Simulation summary

SiC [P63mc], substitutional N on the Si site at the Si-core 90° Shockley partial in the basal plane, 4H polytype, Burgers vector 1/3⟨1-100⟩, line along ⟨11-20⟩, glide plane (0001), core structure: glide set, with the double-period reconstruction, one defect per 12.3 Å of line
functional: r²SCAN
shortest interatomic distance to N at the core in charge state 0: 1.51 Å
q_Löwdin(N) at the dislocation core, defect charge q = 0: -0.42 e
Hirshfeld magnetic moment of N at the dislocation core in charge state 0: 0.06 μB
separation between the most favourable binding site and the centre of the dislocation core in charge state 0: 1.0 Å
percentage excess in Voronoi volume, in the pristine core, at its preferred site in charge state 0: 11.1 %